Sr3Ru4Sn4 (I-43m) by r²SCAN -> reflectance at 450 nm 42 %, reflectance at 550 nm 40 %, reflectance at 633 nm 45 %, reflectance at 650 nm 48 %
TiFeCoNi (Pmmm) by r²SCAN -> reflectance at 450 nm 60 %, reflectance at 550 nm 64 %, reflectance at 633 nm 61 %, reflectance at 650 nm 61 %
Sc$_{5}$MgAl$_{6}$ (Immm) by r²SCAN -> reflectance at 450 nm 58 %, reflectance at 550 nm 58 %, reflectance at 633 nm 59 %, reflectance at 650 nm 60 %
Ag3AuZn (C2/m) by r²SCAN -> reflectance at 450 nm 65 %, reflectance at 550 nm 86 %, reflectance at 633 nm 91 %, reflectance at 650 nm 91 %
Zr$_{3}$Rh$_{2}$Si$_{3}$ (Cmcm) by r²SCAN -> reflectance at 450 nm 47 %, reflectance at 550 nm 47 %, reflectance at 633 nm 49 %, reflectance at 650 nm 50 %
Li$_{8}$Pb$_{3}$ (R$\bar{3}$m) by r²SCAN -> reflectance at 450 nm 48 %, reflectance at 550 nm 30 %, reflectance at 633 nm 42 %, reflectance at 650 nm 43 %
LiSn$_{3}$I$_{8}$ (R$\bar{3}$m) by r²SCAN+rVV10 -> reflectance at 450 nm 25 %, reflectance at 550 nm 23 %, reflectance at 633 nm 20 %, reflectance at 650 nm 20 %
Ca$_{2}$RuSn$_{3}$ (P6$_{3}$/mmc) by r²SCAN -> reflectance at 450 nm 55 %, reflectance at 550 nm 59 %, reflectance at 633 nm 58 %, reflectance at 650 nm 59 %
NbMnGe (P-62m) by r²SCAN -> reflectance at 450 nm 48 %, reflectance at 550 nm 49 %, reflectance at 633 nm 53 %, reflectance at 650 nm 54 %
La$_{3}$Cd$_{2}$As$_{6}$ (C2/m) by r²SCAN -> reflectance at 450 nm 41 %, reflectance at 550 nm 40 %, reflectance at 633 nm 36 %, reflectance at 650 nm 36 %
BaNiPtIn$_{2}$ (P4/nmm) by r²SCAN -> reflectance at 450 nm 46 %, reflectance at 550 nm 60 %, reflectance at 633 nm 64 %, reflectance at 650 nm 64 %
BaPtSb (P6$_{3}$/mmc) by r²SCAN+rVV10 -> reflectance at 450 nm 39 %, reflectance at 550 nm 47 %, reflectance at 633 nm 52 %, reflectance at 650 nm 54 %
ScCu$_{2}$Sn$_{2}$ (I4/mmm) by r²SCAN -> reflectance at 450 nm 48 %, reflectance at 550 nm 49 %, reflectance at 633 nm 57 %, reflectance at 650 nm 58 %
CaRh2Zn3 (P6/mmm) by r²SCAN -> reflectance at 450 nm 44 %, reflectance at 550 nm 47 %, reflectance at 633 nm 51 %, reflectance at 650 nm 53 %
Zn$_{3}$GaAl (P6$_{3}$mc) by r²SCAN -> reflectance at 450 nm 90 %, reflectance at 550 nm 90 %, reflectance at 633 nm 91 %, reflectance at 650 nm 91 %
Ag$_{4}$Au$_{2}$In (C2/m) by r²SCAN -> reflectance at 450 nm 64 %, reflectance at 550 nm 76 %, reflectance at 633 nm 76 %, reflectance at 650 nm 76 %